Calculated properties

compound & symmetry & theory & remark & energy of formation [eV per atom] \\
\hline
Pb3Zn3S2Se4 & Cm & MACE-MPA-0 (machine-learned potential) & - & -0.54 \\
TaRh6Au2 & Immm & PBEsol & - & -0.16 \\
Tl$_2$PbF$_2$I$_4$ & I4/mmm & PBEsol & - & -0.97 \\
C$_9$H$_7$As$_3$ & P-1 & rVV10 & - & 0.30 \\
In$_2$Al$_4$P$_3$Sb$_3$ & P3m1 & PBEsol+D3(BJ) & doubtful: it includes the strain energy of another functional's geometry & -0.12 \\
AlTaNi2 & P4/mmm & mBEEF & - & -0.50 \\
AuCuBi$_2$O$_2$Se$_2$ & P-4m2 & HSE06 & doubtful: it includes the strain energy of another functional's geometry & -0.61 \\
Sr$_2$LaInTe$_4$ & P2/m & mBEEF & - & -1.53 \\
Ni$_4$In$_3$Sn$_2$Sb & P3m1 & LDA & doubtful: it includes the strain energy of another functional's geometry & -0.21 \\
Ta4VCr5 & P4/mmm & MACE-MPA-0 (machine-learned potential) & - & -0.02 \\
As$_4$TeO$_7$ & P-1 & r2SCAN+D4 & doubtful: it includes the strain energy of another functional's geometry & -1.05 \\
NpSe$_2$ & P4/nmm & r2SCAN & - & -1.62 \\
Zr2TeSe & P-6m2 & PBEsol & - & -1.17 \\
SnSi$_5$Ge$_6$ & P3m1 & PBEsol & - & 0.06 \\
In$_2$AgP & Cmcm & LDA & doubtful: it includes the strain energy of another functional's geometry & 0.12 \\
Ti$_4$Ni$_5$Ga & P4/mmm & MS1 & - & -0.41 \\
BaSrScNbO$_6$ & R3 & PBEsol & - & -3.25 \\
TaNbPtS$_6$ & Cm & rev-vdW-DF2 & - & -0.88 \\
Zr$_2$N$_2$O & I4/mmm & PBEsol & - & -2.23 \\
Pb$_2$CdSnTe$_4$ & R3m & MS-B86bl & doubtful: it includes the strain energy of another functional's geometry & -0.32 \\
C$_6$H$_6$Br$_2$N$_2$O & P-1 & rVV10 & - & -0.28 \\
RbBaCl3 & R-3 & HSE06 & - & -2.44 \\
BeCd$_2$SeTe$_2$ & Imm2 & PBEsol & - & -0.40 \\
Ag$_2$Te$_2$S & C2/m & PET-OMat-S (machine-learned potential) & - & -0.01 \\